Simulation summary

r²SCAN+rVV10 run on hydroxyl-terminated α-Al2O3(0001) at a bridging OH coverage of 15.3 nm⁻², surface O atom (bonded to 2 Al, and to B of the adsorbate; 0.1 Å below the adsorbate-free surface's top heavy atom; one of 3 alike) beside the adsorbed product of the step O-H* + (O)2BCl* → (O)3B* + HCl (earlier: BCl3 binds at O-H and loses Cl as HCl, then the grafted group loses Cl as HCl to another O-H), coverage 0.73 per nm² (remark: the product may have lower forms) finished: shortest O–Al bond = 1.86 Å, largest bonded O–Al distance = 2.02 Å, distance from surface O to the bonded B atom of the adsorbate = 1.39 Å
LAK on r²SCAN+rVV10 geometries run on 2H-MoSe2:Mn (P63/mmc, [Mn] = 6.7×10²⁰ cm⁻³, 4.17% of Mo sites), bulk layered crystal, periodic array of neutral dopants, at the undoped r2SCAN+rVV10 lattice, site symmetry mm2, no spin-orbit coupling (remark: not checked against measurements; another form is close in energy, and other methods may prefer it) finished: shift on doping of the fourth-lowest level into which the conduction band edge splits (majority spin) = 0.116 eV, spectral weight of the fourth-lowest level into which the conduction band edge splits (majority spin) = 19 %, shift on doping of the fifth-lowest level into which the conduction band edge splits (majority spin) = 0.241 eV, spectral weight of the fifth-lowest level into which the conduction band edge splits (majority spin) = 13 %
rev-vdW-DF2 run on bare AlN(10-10) surface, band of the antisymmetric N-C stretch of CH3 bonded to N (mixed with the rock of CH3 bonded to N; the 2nd highest in wavenumber of 3 such; one mode per cell) at the reacting site after the step Hf(NMe2)4 → Hf(NMe2)3* + NMe2*, 0.9 nm² cell (remark: the product may have lower forms) finished: harmonic wavenumber = 1110 cm-1
TASK on r²SCAN+rVV10 geometries run on MoSi2(001)/Pca2_1-HfO2(001)/MoSi2(001) junction in short circuit with Si termination of both electrodes, 8 cation planes thick, tetragonal MoSi2 strained to fit the film, abrupt single-domain model, polarization counted from cubic fluorite (remark: the same calculation in r2SCAN+rVV10 missed its lab check; includes any change in the interface's bonding) finished: electron barrier change ΔΦn upon polarization switching (away from the electrode minus toward it) = -1.05 eV
PBEsol on HSE06 geometries run on hexagonal boron nitride, C–Si complex (C_N–Si_B), at the measured lattice, charge +1, spin 1/2, about Cs symmetry, nucleus: C with 2 B at 1.51 Å and 1 Si at 1.74 Å, part of the defect and with the most spin finished: isotropic ¹³C hyperfine coupling constant = 28.4 MHz, dipolar part of the ¹³C hyperfine interaction, (A∥ − A_iso)/2 = 51.5 MHz, Voronoi spin population of the atom = 0.564 electrons
r²SCAN+rVV10 run on α-quartz SiO2(0001) with a geminal silanol density of 9.7 nm⁻², band of the O-H stretch of hydrogen-bonded OH bonded to Si (the higher in wavenumber of 2 such; one mode per cell) at the reacting site after the step O-H* + SiMe3(NMe2) → O-SiMe3* + HNMe2, 1.4 nm² cell (remark: not checked against measurements; the product may have lower forms) finished: infrared intensity per cell for polarization perpendicular to the surface = 1.1 km/mol
r2SCAN run on Ni at the coincidence boundary between Rh (111) and TiN (001), substituting on the most open Rh site, one solute atom per 1.00 nm², matched at 16:11 surface cells, rotated by 4.3°, TiN strained by 2.4% and -0.8% (remark: not checked against measurements; an idealized interface, with no sites tried inside the TiN) finished: E_seg vs. substitutional solute in bulk Rh (E_seg < 0: segregation favored) = 0.07 eV
r²SCAN on HSE06 geometries run on carbon (C) [Fd-3m], Mg–C complex (Mg_C–C_i), charge -1, spin 1/2, about Cs symmetry, nucleus: C with 4 C at 1.38 to 1.55 Å, 1.38 Å from the atom with the most spin (remark: in a test radical the isotropic part was over 25% off the all-electron value) finished: isotropic ¹³C hyperfine coupling constant = -26.2 MHz, dipolar part of the ¹³C hyperfine interaction, (A∥ − A_iso)/2 = -1.60 MHz